First-principles data

Compound & Space group & System & Theory & Remark & Result \\
\hline
ZnInGaO$_4$ & R3m, no. 160 & gallium-site manganese ($\mathrm{Mn_{Ga}}$), ordered structure, neutral charge state, 4 unpaired electrons, defect concentration 1×10²⁰ cm⁻³ & PBEsol (partly with r2SCAN force constants) + T-matrix and Boltzmann transport & the same calculation in r2SCAN missed its lab check; leaves out scattering by the defect's spin or reorientation; the real, disordered material conducts heat much less well & average phonon-defect scattering rate at 0.5 THz due to the mass difference only 0.00029 ns⁻¹; average phonon-defect scattering rate at 1 THz due to the mass difference only 0.0046 ns⁻¹; average phonon-defect scattering rate at 1.5 THz due to the mass difference only 0.026 ns⁻¹; average phonon-defect scattering rate at 2 THz due to the mass difference only 0.066 ns⁻¹; average phonon-defect scattering rate at 3 THz due to the mass difference only 0.16 ns⁻¹; average phonon-defect scattering rate at 4 THz due to the mass difference only 0.95 ns⁻¹ \\
beta-Ga2O3 & C2/m & Ir on Ga's site, octahedral Ga site, neutral, 1e20 defects/cm³ & r2SCAN + T-matrix and Boltzmann transport & this method missed its lab check & average phonon-defect scattering rate at 1.5 THz due to the mass difference only 2.0 ns⁻¹; average phonon-defect scattering rate at 2 THz due to the mass difference only 12 ns⁻¹; average phonon-defect scattering rate at 3 THz due to the mass difference only 90 ns⁻¹; average phonon-defect scattering rate at 4 THz due to the mass difference only 53 ns⁻¹; average phonon-defect scattering rate at 6 THz due to the mass difference only 27 ns⁻¹ \\
zinc blende ZnSe & - & zinc-site aluminum ($\mathrm{Al_{Zn}}$), charge state +1, free-carrier scattering neglected, defect concentration 1 × 10²⁰ cm⁻³ & PBEsol (partly with r2SCAN force constants) + T-matrix and Boltzmann transport & the same calculation in r2SCAN missed its lab check on dopants that give free carriers & average phonon-defect scattering rate at 0.5 THz due to the mass difference only 0.0068 ns⁻¹; average phonon-defect scattering rate at 1 THz due to the mass difference only 0.14 ns⁻¹; average phonon-defect scattering rate at 1.5 THz due to the mass difference only 1.3 ns⁻¹; average phonon-defect scattering rate at 2 THz due to the mass difference only 9.1 ns⁻¹; average phonon-defect scattering rate at 3 THz due to the mass difference only 33 ns⁻¹ \\
c-BN & - & boron-site cobalt ($\mathrm{Co_{B}}$), neutral defect with 2 unpaired electrons, concentration 1 × 10²⁰ cm⁻³ & HSE06 (partly with r2SCAN force constants) + T-matrix and Boltzmann transport & the same calculation in r2SCAN missed its lab check; leaves out scattering by the defect's spin or reorientation; rough, as its electronic state depends on the k-points; the force constants are rough & average phonon-defect scattering rate at 3 THz due to the mass difference only 0.38 ns⁻¹; average phonon-defect scattering rate at 4 THz due to the mass difference only 1.4 ns⁻¹; average phonon-defect scattering rate at 6 THz due to the mass difference only 13 ns⁻¹; average phonon-defect scattering rate at 8 THz due to the mass difference only 140 ns⁻¹; average phonon-defect scattering rate at 12 THz due to the mass difference only 160 ns⁻¹; average phonon-defect scattering rate at 16 THz due to the mass difference only 69 ns⁻¹ \\
zincite (ZnO) & - & zinc-site antimony ($\mathrm{Sb_{Zn}}$), charge state +2, 1 unpaired electron, free-carrier scattering neglected, defect concentration 1 × 10²⁰ cm⁻³ & r2SCAN + T-matrix and Boltzmann transport & this method missed its lab check on dopants that give free carriers; leaves out scattering by the defect's spin or reorientation; the longest shear waves are probably too slow & average phonon-defect scattering rate at 0.5 THz due to the mass difference only 0.0095 ns⁻¹; average phonon-defect scattering rate at 1 THz due to the mass difference only 0.16 ns⁻¹ \\
bixbyite In2O3 & Ia-3 & Au on In's site, S6-symmetric In site, neutral, 1e20 defects/cm³ & PBEsol (partly with r2SCAN force constants) + T-matrix and Boltzmann transport & the same calculation in r2SCAN missed its lab check & average phonon-defect scattering rate at 0.5 THz due to the mass difference only 0.0090 ns⁻¹; average phonon-defect scattering rate at 1 THz due to the mass difference only 0.17 ns⁻¹; average phonon-defect scattering rate at 1.5 THz due to the mass difference only 1.2 ns⁻¹; average phonon-defect scattering rate at 2 THz due to the mass difference only 7.2 ns⁻¹; average phonon-defect scattering rate at 3 THz due to the mass difference only 30 ns⁻¹; average phonon-defect scattering rate at 4 THz due to the mass difference only 27 ns⁻¹ \\
3C-SiC & F-43m & Ca on C's site, charge +2, Ca relaxed off the site, no free-carrier scattering, 1e20 defects/cm³ & HSE06 (partly with r2SCAN force constants) + T-matrix and Boltzmann transport & the same calculation in r2SCAN missed its lab check on dopants that give free carriers; from a small supercell, whose images affect the defect strongly & average phonon-defect scattering rate at 2 THz due to the mass difference only 0.069 ns⁻¹; average phonon-defect scattering rate at 3 THz due to the mass difference only 0.40 ns⁻¹; average phonon-defect scattering rate at 4 THz due to the mass difference only 1.5 ns⁻¹; average phonon-defect scattering rate at 6 THz due to the mass difference only 15 ns⁻¹; average phonon-defect scattering rate at 8 THz due to the mass difference only 65 ns⁻¹; average phonon-defect scattering rate at 12 THz due to the mass difference only 28 ns⁻¹ \\
MgO & Fm-3m, no. 225 & magnesium-site chromium ($\mathrm{Cr_{Mg}}$), neutral defect with 4 unpaired electrons, concentration 1 × 10²⁰ cm⁻³ & PBEsol (partly with r2SCAN force constants) + T-matrix and Boltzmann transport & the same calculation in r2SCAN missed its lab check; leaves out scattering by the defect's spin or reorientation; sensitive to a small gap between the defect's levels & average phonon-defect scattering rate at 2 THz due to the mass difference only 0.15 ns⁻¹; average phonon-defect scattering rate at 3 THz due to the mass difference only 0.99 ns⁻¹; average phonon-defect scattering rate at 4 THz due to the mass difference only 4.9 ns⁻¹; average phonon-defect scattering rate at 6 THz due to the mass difference only 95 ns⁻¹; average phonon-defect scattering rate at 8 THz due to the mass difference only 37 ns⁻¹; average phonon-defect scattering rate at 12 THz due to the mass difference only 16 ns⁻¹ \\